Crystal & Case & Functional & Remark & Result \\
\hline
W(110)-(2×1)-O (0.5 ML, threefold hollow sites) & reaction Hf(NMe2)4 → Hf(NMe2)3* + NMe2* (Hf(NMe2)4 = tetrakis(dimethylamido)hafnium), 1.13 nm² cell, gas at 10 Pa & transition-state theory on optB88-vdW//r2SCAN+rVV10 & r2SCAN+rVV10 missed its lab check on sticking probabilities; no saddle was found; the adsorbed molecule has a nearly broken bond & log10 of the forward rate per site in s⁻¹, ignoring the reverse reaction (250 °C) 4.1 \\
amorphous InGaZnO4 with 6.9 OH per nm² & reaction MoO2Cl2 → MoO2Cl* + Cl* at a full inhibitor layer of (dimethylamino)trimethylsilane (bound by SiMe3(NMe2) + H* → SiC3H9* + C2H7N; 3.4 per nm²), less one molecule per cell,, 1.16 nm² cell, gas at 10 Pa & transition-state theory on ωB97M-V//r2SCAN+rVV10 & not checked against measurements; one patch of a glass that a learned potential made; the slab has a lower form; with estimated vibrations & log10 of the forward rate per site in s⁻¹, ignoring the reverse reaction (400 °C) 4.2 \\
clean TiN(100) surface & reaction [C5H4N]* + MoCl5 → Cl* + [C5H4N]MoCl4* at a full inhibitor layer of pyridine (bound by pyridine → C5H4N* + ½ H2; 4.5 per nm²), less one molecule per cell,, 1.78 nm² cell, gas at 10 Pa & transition-state theory on optB88-vdW//r2SCAN+rVV10 & not checked against measurements; with estimated vibrations & log10 of the forward rate per site in s⁻¹, ignoring the reverse reaction (400 °C) 4.0 \\
H-passivated Si(100)-2×1 with each dimer atom bonded to one H & reaction Si-H* + Mo(PhEt)2 → Si-Mo(PhEt)(PhEt·H)* (Mo(PhEt)2 = bis(ethylbenzene)molybdenum), 1.18 nm² cell, gas at 10 Pa & transition-state theory on optB88-vdW//r2SCAN+rVV10 & r2SCAN+rVV10 missed its lab check on sticking probabilities; a lower path may exist; a structure isn't fully relaxed; an electron probably moves on adsorption; crowded by its periodic images; the saddle may be that of another motion & log10 of the forward rate per site in s⁻¹, ignoring the reverse reaction (250 °C) -6.0 \\